DFT results

- O₃ adsorbed on the α-cristobalite SiO₂ (101) surface (4.9 single silanols nm⁻²), coverage 0.61 × 10¹⁴ cm⁻², molecular state: r²SCAN+rVV10 deformation energy of the surface 0.07 eV, deformation energy of the adsorbate 0.00 eV, interaction energy of the deformed adsorbate and surface -0.41 eV, nonlocal dispersion term of the adsorption energy -0.13 eV, zero-point energy change on adsorption 0.03 eV, highest harmonic wavenumber of the adsorbate 1242 cm-1
- H₂S on the Si(100)-(2×1):Cl surface, one Cl on every dimer atom, coverage 0.85 × 10¹⁴ cm⁻², molecular state: r²SCAN+rVV10 deformation energy of the surface 0.00 eV, deformation energy of the adsorbate 0.00 eV, interaction energy of the deformed adsorbate and surface -0.17 eV, nonlocal dispersion term of the adsorption energy -0.09 eV, zero-point energy change on adsorption 0.03 eV, highest harmonic wavenumber of the adsorbate 2711 cm-1
- F₂ on chlorinated monoclinic HfO₂(1̄11) with 2.3 terminal and 6.9 bridging Cl per nm², coverage 0.76 × 10¹⁴ cm⁻², molecular state: r²SCAN+rVV10 (remark: at best metastable, as a reacted form is lower in r2SCAN+rVV10) deformation energy of the surface 0.07 eV, deformation energy of the adsorbate 0.30 eV, interaction energy of the deformed adsorbate and surface -0.64 eV, nonlocal dispersion term of the adsorption energy -0.12 eV, zero-point energy change on adsorption 0.01 eV, highest harmonic wavenumber of the adsorbate 576 cm-1
- AlMe2Cl adsorbed on hydroxylated α-Al2O3(1-102), with 4.1 terminal OH and 4.1 bridging OH per nm², coverage 0.82 × 10¹⁴ cm⁻², molecular state: r²SCAN+rVV10 deformation energy of the surface 0.84 eV, deformation energy of the adsorbate 0.66 eV, interaction energy of the deformed adsorbate and surface -3.91 eV, nonlocal dispersion term of the adsorption energy -0.38 eV
- Hf(OiPr)4 adsorbed on β-Si3N4(0001) with 6.0 F and 6.0 NH per nm², coverage 0.67 × 10¹⁴ cm⁻², molecular state: r²SCAN+rVV10 deformation energy of the surface 0.07 eV, deformation energy of the adsorbate 0.21 eV, interaction energy of the deformed adsorbate and surface -1.48 eV, nonlocal dispersion term of the adsorption energy -0.79 eV